Computed values

Compound, Symmetry, Case, Theory, Remark, Result, experiment
reaction Ni(EtCp)2(g) + 2/3 Si3H8(g) → NiSi2(s) + 2 cyclo[C(CHCH3)CHCHCHCH](g) + 11/3 H2(g), -, -, optB88-vdW//rev-vdW-DF2, "this method missed its lab check, putting depositions too far uphill", "electronic energy of reaction 0.13 eV; Gibbs reaction energy at 200 °C, all gases at 1 bar each -2.53 eV; Gibbs reaction energy at 300 °C, all gases at 1 bar each -3.00 eV; Gibbs reaction energy at 400 °C, all gases at 1 bar each -3.48 eV", -
a-GaZnO (Ga:Zn = 2:1), -, "O atom (bonded to 3 Ga; 2.98 Å from the defect) at interstitial H (charge +1; as a hydroxyl; nearest metals Ga at 2.3 Å, Ga at 2.6 Å, Ga at 2.7 Å, Ga at 3.1 Å and Ga at 3.3 Å)", DFT-r2SCAN, "not checked against measurements; a learned potential made the glass; includes a lasting rearrangement of the glass; without the cell's charged background, about 0.2 eV higher per unit of positive charge; with the core hole its sign may differ", initial-state O 1s core-level binding energy shift relative to the O average in the defect-free film 0.88 eV; defect-induced initial-state shift in the O 1s binding energy of the same atom 0.18 eV, -
the aqueous cleavage of the Si-O bond of SiF3-OSiH3 (a cluster model of SiO2) by HF2⁻, -, "2 further explicit waters, etchant at 1 mol/L, associative path", ωB97M-V/C-PCM//B3LYP-D4, "this method missed its lab check; rough, as its top isn't a saddle", ΔG‡ at 25 °C (maximum rise in G from the reactants or any prior minimum) 30.7 kJ mol⁻¹; decadic logarithm of the Eyring–Polanyi rate per bond in s⁻¹ at 25 °C with etchant at 1 mol dm⁻³ 7.4, -
diamond (C), -, "carbon-carbon pair (C_i–C_i), defect charge -1, C1 point symmetry", RPBE at r2SCAN's lattice, -, "carbon–carbon bond distance (shortest in the defect centre) 1.289 Å; C–C distance, 2nd shortest at the defect 1.359 Å", -
amorphous SiO2 with 4.1 OH groups/nm², -, "C atom (in a molecule with no bond to the surface; bonded to 3 H and Si; one of 3 alike) of intact adsorbed SiMe3(NEt2), 0.69 nm⁻² coverage", HSE06 ΔSCF on r2SCAN+rVV10 geometries, "not checked against measurements; one small patch, and a learned potential made the glass; the surface is metastable, as it has a lower form; at best metastable, as a reacted form is lower", core-level C 1s binding-energy shift (relative to C bonded to 3 H and Si in gaseous SiMe3(NEt2)) 0.00 eV, -
gaseous TiCl2(OH), -, name: dichloro(hydroxo)titanium, binary-encounter-Bethe (BEB) theory on Hartree-Fock orbitals with an ωB97M-V threshold, not checked against measurements, ⟨σ_ion v⟩ for Maxwellian electrons at kT_e = 2 eV 1.9e-16 m³/s; ⟨σ_ion v⟩ for Maxwellian electrons at kT_e = 3 eV 1.8e-15 m³/s; ⟨σ_ion v⟩ for Maxwellian electrons at kT_e = 5 eV 1.3e-14 m³/s; ⟨σ_ion v⟩ for Maxwellian electrons at kT_e = 10 eV 7.4e-14 m³/s, -
isolated slab with 8 metal-atom layers built from bulk P21/c Hf0.5Zr0.5O2 in the (011) orientation, -, "alternating Hf and Zr planes, 1 O per surface per 38 Å² cell replaced by 2 Cl each", r2SCAN+rVV10, not checked against measurements, "surface energy σ (mean of both faces, relative to the crystal and free HCl and H2O at 0 K) 0.66 J/m2; E_rel w.r.t. bulk monoclinic P21/c, HCl(g) and H2O(g) at 0 K 192.7 meV per cation; reaction energy relative to the bare film per O replaced by 2 Cl, consuming HCl and releasing H2O (negative if favorable) -2.889 eV; magnitude of the vacuum-level step across the film 0.04 eV; change in ionization potential relative to the bare film (from the bulk VBM, averaged over both surfaces) 2.44 eV", -
the reaction RhCl(PF3)2* + Al(CH3)2* → Al(CH3)2Cl* + Rh(PF3)2* on Rh(100), -, -, harmonic transition-state theory on optB88-vdW//rev-vdW-DF2, the same calculation in rev-vdW-DF2 missed its lab check on barriers; a bond is so stretched that an adsorbate may be little more than its pieces, "log₁₀(k1/s⁻¹), forward step, per site with θ = 1 for each adsorbed reactant, T = 200 °C 9.9; log₁₀(k1/s⁻¹), forward step, per site with θ = 1 for each adsorbed reactant, T = 300 °C 10.3; log₁₀(k1/s⁻¹), forward step, per site with θ = 1 for each adsorbed reactant, T = 400 °C 10.5", -
amorphous In-Ga oxide (In:Ga = 1:1), -, "O atom (bonded to 2 In and 1 Ga; to 2 In and 2 Ga without the defect; 2.78 Å from the defect) at an O vacancy holding two H (charge 0; as two H on metals; the missing O was bonded to 3 In and 1 Ga; nearest metals In at 1.9 Å, In at 2.1 Å, Ga at 2.4 Å, In at 2.5 Å and In at 3.9 Å)", LAK on r2SCAN geometries, such values missed their lab check; a learned potential made the glass, C_Q(¹⁷O) 4.14 MHz, -
amorphous Ga-Zn oxide (Ga:Zn = 5:1), -, "O atom (bonded to 3 Ga; 2.64 Å from the defect) at interstitial H (charge -1; as H on metal; nearest metals Ga at 1.6 Å, Zn at 1.9 Å, Ga at 3.0 Å, Ga at 3.2 Å and Ga at 3.2 Å)", DFT-r2SCAN, "not checked against measurements; a learned potential made the glass; usually not the lowest form at this charge; without the cell's charged background, about 0.2 eV higher per unit of positive charge; with the core hole its sign may differ", initial-state O 1s core-level binding energy shift relative to the O average in the defect-free film 0.41 eV; defect-induced initial-state shift in the O 1s binding energy of the same atom 0.19 eV, -
gaseous RuCl2Br2, -, name: dibromodichlororuthenium, binary-encounter-Bethe (BEB) theory on G0W0 levels//ωB97X-D3(BJ), not checked against measurements, electron-impact TICS at 10 eV 0.0959 Å²; electron-impact TICS at 12 eV 0.851 Å²; electron-impact TICS at 15 eV 3.79 Å²; electron-impact TICS at 20 eV 8.96 Å²; electron-impact TICS at 30 eV 15.3 Å²; electron-impact TICS at 50 eV 19.9 Å², -
"wz-Zn0.67Mg0.33O with Sc and compensating vacancies on 8.33% and 4.17% of the cation lattice sites, respectively", -, "σ = 0, single SQS configuration, Zn26Mg16Sc4O48", DFT-r2SCAN, not checked against measurements, unit-cell dimension a 3.301 Å; cell parameter c 5.019 Å, -
single V adatom on the Ag(111) surface, -, -, RPBE, the same calculation in r2SCAN+rVV10 missed its lab check on barriers, adatom migration barrier for hopping in the most favourable direction 0.025 eV, -
interstitial H near the interface of SiO2 on Si0.5Ge0.5(001) strained to Si, -, "0.6 Å into the amorphous SiO2 from interface 1, bonded to 2 Si at charge +1, bonded to 1 Si at charge -1", DFT-HSE06, one site in one model; a metastable level; its rebonding leaves an atom further out short of a bond; this method missed its lab check, "vertical trap level above EV of Si0.5Ge0.5, charge state 0 → -1 0.48 eV; Franck-Condon shift in the final state of the 0 → -1 charge transition 0.39 eV; ΔQ (0/-1) 3.7 amu^½ Å", -
W(855) surface, Im-3m, unreconstructed (211) vicinal, r2SCAN+rVV10 on rescaled PBEsol geometries, "not checked against measurements; run without spin, though a magnetic state lies lower", WF 4.33 eV, "W (bcc, Im-3m): work function = 4.55 eV"
the reaction Ru(C6H6)(chd)* → Ru(cyclo[CCHCHCHCHCH])(chd)* + H* on Ru(10-15) precovered with 5.9 O per nm², -, "1.69 nm² cell, chd: 1,3-cyclohexadiene", r2SCAN+rVV10//rev-vdW-DF2, "the same calculation in rev-vdW-DF2 missed its lab check on clean surfaces' barriers; the layer rearranges into a higher form than its reference, and a lower one may exist; an adsorbate's ring lies on the surface, and has nearly left its metal; the search may have missed a lower arrangement of the layer", barrier height from the adsorbed reactant to the transition state 0.56 eV, -
amorphous In-Zn oxide (In:Zn = 1:1), -, "O atom (bonded to 3 In and 1 Zn; 2.55 Å from the defect) at an O vacancy (charge 0; the missing O was bonded to 1 In and 2 Zn; nearest metals Zn at 1.7 Å, In at 1.8 Å, Zn at 2.3 Å, Zn at 3.4 Å and Zn at 3.5 Å)", DFT-r2SCAN, such values missed their lab check; a learned potential made the glass; the structure isn't a minimum in HSE06, C_Q(¹⁷O) -3.59 MHz; electric field gradient asymmetry parameter 0.53, -
monoclinic ZrO2, P21/c, "aluminum-carbon pair (AlZr–CO), charge +2, spin 1/2, on the O site with 3 Zr at a mean 2.09 Å, about C1 symmetry, nucleus: Zr with 7 O at 2.03 to 2.36 Å, 3.41 Å from the atom with the most spin", DD-PBE0 on HSE06 geometries, -, quadrupole interaction constant eQV_zz/h for zirconium-91 -37.3 MHz; Voronoi spin population of the atom 0.011 electrons, -
amorphous In-Ga-Zn oxide (In:Ga:Zn = 5:1:6), -, "Zn atom (bonded to 4 O; 2.53 Å from the defect) at interstitial H (charge -1; as H on metal; nearest metals Zn at 1.7 Å, Zn at 1.9 Å, In at 2.3 Å, Zn at 2.5 Å and Zn at 3.1 Å)", LAK on r2SCAN geometries, such values missed their lab check; a learned potential made the glass; usually not the lowest form at this charge; includes a lasting rearrangement of the glass, ⁶⁷Zn quadrupolar coupling constant C_Q -16.9 MHz, -
Ni2Al3, P-3m1, "Co on Al's site, the lowest of the inequivalent sites", DFT-r2SCAN, -, Co Bader charge 0.15 e; magnetic moment on the Co atom 1.99 μB; relaxation volume -1.2 Å3; nearest Co–Ni separation 2.41 Å; nearest Co–Al separation 2.85 Å, -
dissociation of adsorbed SiHBr2 into SiBr2* and H* on Si-terminated Mo5Si3(110), -, -, harmonic transition-state theory on r2SCAN+rVV10//rev-vdW-DF2, the same calculation in rev-vdW-DF2 missed its lab check on barriers, "log10 of the forward rate constant in s⁻¹ at 200 °C 5.8; log10 of the forward rate constant in s⁻¹ at 300 °C 7.1; log10 of the forward rate constant in s⁻¹ at 400 °C 8.1; log₁₀(k_−1/s⁻¹), reverse step, per site with θ = 1 for each reacting adsorbate, T = 300 °C 5.6", -
gas-phase dissociation ZnCl2(NHMe2) → ZnCl2 + HNMe2, -, -, CCSD(T)//ωB97X-D3(BJ), not checked against measurements, bond dissociation energy D_0 1.17 eV, -
alpha-Al2O3, R-3c, "Ca on Al's site next to Ca on Al's site, charge -1, spin 1/2, about C1 symmetry, nucleus: Ca with 6 O at 2.08 to 2.34 Å, part of the defect, 2.12 Å from the atom with the most spin", DD-PBE0 on HSE06 geometries, the isotropic part lacks core polarization, isotropic ⁴³Ca hyperfine coupling a -14.1 MHz; anisotropic ⁴³Ca hyperfine constant b (A∥ = a + 2b) -4.15 MHz, -
hexagonal GaN, -, "manganese-zinc pair (MnGa–ZnGa), charge 0, spin 3/2, about Cs symmetry, nucleus: Ga with 4 N at 1.91 to 2.00 Å, 3.2 Å from the atom with the most spin, mean of 2 alike", DD-PBE0 on HSE06 geometries, -, ⁶⁹Ga quadrupole coupling constant 16.8 MHz; Voronoi spin population of the atom 0.010 electrons, -